With DFT (r2SCAN), we obtain for orthorhombic TaVB₂ in Amm2, no. 38 a wavelength (dip in reflectance) of 470 nm and a reflectance (dip in reflectance) of 44 %. Calculations on tetragonal K₂NaBrF₂ in P4/mmm, no. 123 with hybrid DFT (HSE06) yield a calculated least direct gap of 6.04 eV, a calculated band gap with spin-orbit coupling of 5.87 eV and a calculated least direct gap with spin-orbit coupling of 5.87 eV. Calculations on monoclinic Li₄TiSnO₆ in C2, no. 5 with DFT (r2SCAN) yield a calculated least direct gap of 3.87 eV and a calculated band gap with spin-orbit coupling of 3.71 eV. Calculations on monoclinic C₁₁H₈AuCl₂N in Cc, no. 9 with r2SCAN+rVV10 yield an electrons per atom (filled shells, C 2p) of 2.8, a band centre from the valence band top (filled shells, C 2p) of -4.67 eV, an electrons per atom (filled shells, Cl 3p) of 5.5 and a band centre from the valence band top (filled shells, Cl 3p) of -1.58 eV. Calculations on tetragonal GdNi₂P₂ in I4/mmm, no. 139 with DFT (r2SCAN) yield a field gradient Vzz (Gd) of -2.91 ×10²¹ V/m², a field gradient's asymmetry (Gd) of 0.01, a quadrupole coupling size (Gd) of 89.3 MHz, a highest NQR line (Gd) of 44.6 MHz, a field gradient Vzz (Ni) of 1.34 ×10²¹ V/m² and a field gradient's asymmetry (Ni) of 0.03. Calculations on monoclinic Sc₂Hf₂Zr₅ in C2/m, no. 12 with DFT (r2SCAN) yield a bulk modulus of 82 GPa. With DFT (r2SCAN), we obtain for rhombohedral Mg₆In₁₂Ga in R-3, no. 148 a volume of 24.2 Å³/atom. Calculations on orthorhombic CrRh₆Zn₅ in Cmmm, no. 65 with DFT (r2SCAN) yield a plasma frequency of 4.57 eV, a rms Fermi velocity of 4.78 ×10⁵ m/s, a resistivity times mean free path of 12.3 ×10⁻¹⁶ Ω m², a lowest plasma frequency of 4.13 eV, a highest plasma frequency of 5.19 eV and a resistivity times mean free path along best axis of 9.91 ×10⁻¹⁶ Ω m². With hybrid DFT (HSE06), we obtain for rhombohedral RhRuF₆ in R-3, no. 148 a sizes of the largest moments within atomic spheres (Ru) of 0.66 μB. With r2SCAN+rVV10, we obtain for monoclinic C₆H₈CuN₁₀O₂ in P2₁/c, no. 14 a quadrupole coupling size (O) of 7.49 MHz and a highest NQR line (O) of 2.08 MHz. Calculations on Heusler YMgZn₂ with DFT (r2SCAN) yield a colour CIELAB (L*) of 72, a colour CIELAB (a*) of 3, a colour CIELAB (b*) of -15 and a colour CIELAB (C*) of 15. Calculations on Ba3Sn4P6 in P21/m with r2SCAN+rVV10 yield a band centre from the valence band top (filled shells, P 3p) of -2.09 eV.